We ran r²SCAN on zinc indium aluminum oxide (Zn3InAlO6) (R3m, #160) and found that its V/N is 11.4 A^3/atom. We ran r²SCAN+rVV10 on lead tin oxide (PbSn5O12) (Cmmm, #65) and found that its V/N is 12.3 A^3/atom. When Ba2C6F3 (P-3m1) is calculated with r²SCAN, the V/N is 12.9 A^3/atom. We ran HSE06+D3 on SeS2 (P-3m1, #164) and found that its V/N is 19.8 A^3/atom. We ran HSEsol on BaCd2As2 (I4/mmm) and found that its V/N is 25.6 A^3/atom. When ZnTh6S4 (Cmcm) is calculated with r²SCAN, the V/N is 25.6 A^3/atom. We ran r²SCAN+rVV10 on Ba6SrBi3F8 (P4/mmm) and found that its V/N is 25.6 A^3/atom. We ran r²SCAN+rVV10 on ordered Sn0.5Ge0.5Te (Pm, #6) and found that its V/N is 30.1 A^3/atom. When Fe6Si6H (P2_1, #4) is calculated with r²SCAN, the V/N is 10.2 A^3/atom. When hafnium titanium tin boride (Hf3Ti2SnB8) (P-6m2, #187) is calculated with r²SCAN, the V/N is 10.9 A^3/atom. When YTe3Se (P4/nmm, #129) is calculated with vdW-DF3-opt2, the V/N is 30.1 A^3/atom. We ran r²SCAN on Sm2Ge2O7 (Fd-3m, #227) and found that its V/N is 11.6 A^3/atom. When lithium aluminum boride (LiAlB4) (P6/mmm, #191) is calculated with r²SCAN, the V/N is 8.7 A^3/atom. When Al2TeS4 (I4/m) is calculated with HSE06+D3, the V/N is 21.6 A^3/atom. When Tc2Os7C (P-6m2) is calculated with r²SCAN, the V/N is 13.2 A^3/atom. When Y4C3Br4 (P-1) is calculated with r²SCAN+D4, the V/N is 23.4 A^3/atom.